Computed values

## a shorted capacitor of wurtzite AlN (0001) between W-ended WN(0001) electrodes, 8 cation planes thick, NiAs-type WN strained to fit the film, abrupt single-domain model
LDA on r2SCAN+rVV10 geometries results
remark: not checked against measurements
Ez in the film (+z along the out-of-plane polarization): 4.1 MV/cm

## ferroelectric t-PbTiO3(001) (P4mm) between (001)-oriented platinum plates with no voltage across them, 17 cation planes thick, ending in TiO2, fcc Pt strained to fit the film, abrupt single-domain model, with Nb in place of all the outermost cations at its top interface, polarized away from the top interface
LDA on r2SCAN+rVV10 geometries results
remark: not checked against measurements; a band edge may be pinned at the Fermi level
Ez in the film (+z along the out-of-plane polarization): 0.3 MV/cm

## shorted metal-ferroelectric-metal structure of Pca2_1 Hf0.5Zr0.5O2(001) with W(110) as top and bottom electrodes, 8 cation planes thick, ordered alloy, bcc W strained to fit the film, abrupt single-domain model, polarization counted from cubic fluorite, with Ta in place of all the outermost cations and 1/2 O added for each outermost cation at its top interface, polarized toward the top interface
r2SCAN+rVV10 results
remark: not checked against measurements
Ez in the film (+z along the out-of-plane polarization): -1.9 MV/cm

## shorted metal-ferroelectric-metal structure of Pca2_1 Hf0.5Zr0.5O2(001) with Mo(110) as top and bottom electrodes, 8 cation planes thick, ordered alloy, bcc Mo strained to fit the film, single domain, polarization counted from cubic fluorite, with Si in place of all the outermost cations at its top interface, polarized toward the top interface
r2SCAN+rVV10 results
remark: not checked against measurements; an interface reacted
Ez in the film (+z along the out-of-plane polarization): -3.8 MV/cm

## a shorted capacitor of polar (Pca21) Hf0.5Zr0.5O2 (111) between Ru(0001) electrodes, 6 cation planes thick, ordered alloy, hcp Ru strained to fit the film, abrupt single-domain model, polarization counted from cubic fluorite, with 1/2 F added for each outermost cation at its top interface, polarized toward the top interface
TASK on r2SCAN+rVV10 geometries results
remark: not checked against measurements
Ez in the film (+z along the out-of-plane polarization): 1.9 MV/cm

## short-circuited TiN(111)/wz-Al0.67Sc0.33N(0001)/TiN(111) heterostructure with each electrode terminated by its Ti plane, 8 cation planes thick, ordered alloy with zigzag chains of the rarer cation, rock-salt TiN strained to fit the film, single domain, with 1/3 N added for each outermost cation at its top interface, polarized away from the top interface
LDA on r2SCAN+rVV10 geometries results
remark: not checked against measurements; the electrode is strained by up to 5.6%; an interface reacted; carriers spilled into the film in r2SCAN+rVV10, so barriers and fields reflect a pinned band edge, not the interface
Ez in the film (+z along the out-of-plane polarization): 11.1 MV/cm

## short-circuited SrRuO3/BaTiO3/SrRuO3 (001) capacitor with a tetragonal P4mm film and SrO-terminated electrodes, 17 cation planes thick, ending in TiO2, cubic perovskite SrRuO3 strained to fit the film, abrupt single-domain model, with Zr in place of all the outermost cations at its top interface, polarized away from the top interface
PBEsol on r2SCAN+rVV10 geometries results
remark: not checked against measurements; a band edge is near the Fermi level in r2SCAN+rVV10, so carriers may spill into the film
Ez in the film (+z along the out-of-plane polarization): -1.6 MV/cm

## ferroelectric t-BaTiO3(001) (P4mm) between (001)-oriented palladium plates with no voltage across them, 17 cation planes thick, ending in BaO, fcc Pd strained to fit the film, abrupt single-domain model
LDA on r2SCAN+rVV10 geometries results
remark: not checked against measurements
Ez in the film (+z along the out-of-plane polarization): -0.9 MV/cm